Computed values

[r2SCAN+rVV10] I-42m Cu2CdSnS4(001) on I-42m Ag2ZnSnS4(001): work per unit area to separate the interface into two free surfaces = 0.973 J m⁻², closest atomic contact across the interface = 2.28 Å, interface dipole = 0.326 eV
[r2SCAN+rVV10] Fm-3m Pt(100) on F-43m DyNiSb(100) (remark: this method failed a lab check: work of separation): work per unit area to separate the interface into two free surfaces = 3.81 J m⁻²
[r2SCAN+rVV10] cubic GaN(110) on orthorhombic Zn2SnO4(100) [spinel (110)]: work per unit area to separate the interface into two free surfaces = 1.98 J m⁻², closest atomic contact across the interface = 1.86 Å, interface dipole = -0.669 eV
[r2SCAN+rVV10] Fm-3m Ag(100) on C2/c Ba2ZnO3(001) (remark: this method failed a lab check: work of separation): work per unit area to separate the interface into two free surfaces = 0.808 J m⁻²
[r2SCAN+rVV10] hexagonal Nb2AlC(10-10) on zircon-type CaCrO4(100) (remark: this method failed a lab check: work of separation): work per unit area to separate the interface into two free surfaces = 1.80 J m⁻²
[r2SCAN+rVV10] Au(111) deposited on ZrSiO4(100) (zircon structure) (remark: this method failed a lab check: a work of adhesion's change between two substrates): reversible work per unit area to separate the interface into two free surfaces = 0.610 J m⁻², adhesion energy Wad (capped at twice the metal's surface energy) = 0.612 J m⁻², equilibrium contact angle = 120 °
[r2SCAN+rVV10] orthorhombic BaI2(100) on tetragonal CaMoO4(001): work per unit area to separate the interface into two free surfaces = 0.353 J m⁻², closest atomic contact across the interface = 2.89 Å, interface dipole = 0.753 eV
[r2SCAN+rVV10] tetragonal CuGaTe2(110) on cubic PbS(110): work per unit area to separate the interface into two free surfaces = 0.852 J m⁻², closest atomic contact across the interface = 2.28 Å, interface dipole = 0.707 eV
[r2SCAN+rVV10] tetragonal Sn(100) on tetragonal NbPd3(001): work per unit area to separate the interface into two free surfaces = 3.00 J m⁻², closest atomic contact across the interface = 2.67 Å, CPD = -0.672 eV
[r2SCAN+rVV10] orthorhombic Cr3C2(001) on cubic La(110): work per unit area to separate the interface into two free surfaces = 3.16 J m⁻², closest atomic contact across the interface = 2.60 Å, CPD = 1.94 eV
[r2SCAN+rVV10] cubic RbI(100) on cubic CaO(100): work per unit area to separate the interface into two free surfaces = 0.254 J m⁻², closest atomic contact across the interface = 3.35 Å, interface dipole = 0.0617 eV
[r2SCAN+rVV10] α-CaF2(111) on zircon-type ZrSiO4(100): work per unit area to separate the interface into two free surfaces = 1.21 J m⁻², closest atomic contact across the interface = 2.03 Å, interface dipole = -0.800 eV
[r2SCAN+rVV10] orthorhombic Mo2C(010) on ζ-Fe2N-type W2C(010), coincidence cell 3: work per unit area to separate the interface into two free surfaces = 7.61 J m⁻², closest atomic contact across the interface = 2.10 Å, CPD = -0.325 eV
[r2SCAN+rVV10] t-HfO2(001) on loellingite FeAs2(010): work per unit area to separate the interface into two free surfaces = 0.832 J m⁻², closest atomic contact across the interface = 1.85 Å, interface dipole = -0.565 eV
[r2SCAN+rVV10] Ccce AuSn4(001) on P4/nmm InBi(001): work per unit area to separate the interface into two free surfaces = 0.505 J m⁻², closest atomic contact across the interface = 2.95 Å, CPD = -0.140 eV
[r2SCAN+rVV10] Im-3m Ta(100) on Fm-3m TiN(100): work per unit area to separate the interface into two free surfaces = 2.69 J m⁻², closest atomic contact across the interface = 2.18 Å, CPD = 1.00 eV
[r2SCAN+rVV10] rutile-type RuO2(110) on cubic ScSe(100): work per unit area to separate the interface into two free surfaces = 3.82 J m⁻², closest atomic contact across the interface = 1.97 Å, CPD = 2.47 eV
[r2SCAN+rVV10] P63mc CdS(10-10) on P-31m PbSb2O6(10-11): work per unit area to separate the interface into two free surfaces = 0.607 J m⁻², closest atomic contact across the interface = 2.19 Å, interface dipole = 0.112 eV
[r2SCAN+rVV10] rhombohedral Bi(01-12) on CuAu-type NbIr(101), coincidence cell 4: work per unit area to separate the interface into two free surfaces = 2.03 J m⁻², closest atomic contact across the interface = 2.82 Å, CPD = -0.229 eV
[r2SCAN+rVV10] monoclinic Ta2Se3(10-1) on hexagonal YSi2(11-20): work per unit area to separate the interface into two free surfaces = 0.626 J m⁻², closest atomic contact across the interface = 2.69 Å, CPD = 0.830 eV
[r2SCAN+rVV10] P63/mcm Hf5Al3N(10-10) on Fm-3m Al(110): work per unit area to separate the interface into two free surfaces = 2.79 J m⁻², closest atomic contact across the interface = 2.61 Å, CPD = 0.495 eV
[r2SCAN+rVV10] cubic CoSi(111) on trigonal La2O2S(0001) (remark: this method failed a lab check: work of separation): work per unit area to separate the interface into two free surfaces = 1.28 J m⁻²
[r2SCAN+rVV10] cubic TiW(100) [bcc (100)] on orthorhombic SrCO3(101) (remark: this method failed a lab check: work of separation): work per unit area to separate the interface into two free surfaces = 0.765 J m⁻²
[r2SCAN+rVV10] monoclinic Ba2TiO4(001) on tetragonal BaSe3(100): work per unit area to separate the interface into two free surfaces = 0.783 J m⁻², closest atomic contact across the interface = 2.58 Å, interface dipole = -2.42 eV